| crystal | symmetry | system | method | remark | result | lab value |
|---|---|---|---|---|---|---|
| V2Ru | P-3m1 | - | OFR2 | doubtful: it includes the strain energy of another functional's geometry | formation energy from the elements -0.25 eV atom⁻¹ | - |
| α-gallium monotelluride | - | Hg replacing Ga (site 1 of 3), 16.7% Hg doping | r2SCAN+D3(BJ) | doubtful | total spin magnetic moment of the cell 0.169 Bohr magnetons; maximum spin magnetic moment on a single atom 0.101 Bohr magnetons | - |
| RuIr2Si2 | P-3m1 | - | GGA-PBEsol | without LO-TO splitting | highest phonon wavenumber at q = 0 (without LO–TO splitting) 384 1/cm | - |
| Zr3O | P6322, No. 182 | Re replacing Zr, sublattice concentration 1/18 | r²SCAN | doubtful | average distance from the dopant site to its 2 nearest neighbors 2.196 Å | - |
| Au2GeBi2 | P-1, No. 2 | - | vdW-DF3-opt1 | - | calculated E_gap 0.00 eV | - |
| AuTlSb | Pna21 | In substituting for Tl (site 2 of 2), 1 in 8 | AM05 | doubtful: it includes the strain energy of another functional's geometry | energy of substitution -0.15 eV | - |
| (0 0 1)-oriented CoCu2Al8 surface | C2/m, No. 12 | 5.0-Å-thick slab | HSE | - | mean density of states in a window of roughly ±0.2 eV centred on EF 0.308 states/eV per atom | - |
| (1 0 0)-oriented Pd7Cu5 surface | C2/m, No. 12 | 3.6-Å-thick slab | r2SCAN+SOC | doubtful: it includes the strain energy of another functional's geometry | surface energy γ 1.82 J m-2 | - |
| mercury monoxide | P3221, No. 154 | Ge replacing O, sublattice concentration 1/12 | LAK | - | calculated largest Eg near the Fermi energy 0.784 eV; calculated HOMO-LUMO energy gap ΔEHL 0.784 eV | undoped HgO (Pnma): band gap = 2.15 eV (300 K) |
| GaAl3P4 | Pmm2, No. 25 | -0.75% in-plane biaxial strain, (100)-oriented (pseudocubic {110}) | GW (G₀W₀@HSE06) | - | calculated largest Eg near the Fermi energy 2.175 eV; calculated HOMO-LUMO energy gap ΔEHL 2.175 eV | - |
| Sc3PTe | P21/m | (010) surface, 7.8 Å film | r²SCAN | - | mean density of states in a window of roughly ±0.2 eV centred on EF 0.965 states/eV per atom | - |
| Ge2Bi2Te5 | R3m, No. 160 | - | r2SCAN+rVV10 | - | a 4.261 Å; lattice parameter c 54.35 Å | - |
| ZrNb2Mo2 | Cmcm | (001) surface, 7.0 Å film | HSE | - | mean density of states in a window of roughly ±0.2 eV centred on EF 0.871 states/eV per atom | - |
| Cs2MoF6 | P-3m1, No. 164 | K replacing Cs, sublattice concentration 1/6 | r²SCAN | - | total spin magnetic moment of the cell 6 Bohr magnetons; maximum spin magnetic moment on a single atom 1.250 Bohr magnetons | - |
| CuZn2Al | I4/mmm | - | HSE | - | mean density of states in a window of roughly ±0.2 eV centred on EF 0.258 states/eV per atom; average electron speed at the Fermi level 12.94 10⁵ m/s | - |
| Sc2IrPt3 | R-3m, No. 166 | - | GGA-PBEsol | - | mean density of states in a window of roughly ±0.4 eV centred on EF 0.884 states/eV per atom; Voigt–Reuss–Hill shear modulus 91.34 GPa; VRH Young's modulus 239.3 GPa; C11 347.4 GPa; C12 153.6 GPa; C13 131.3 GPa | - |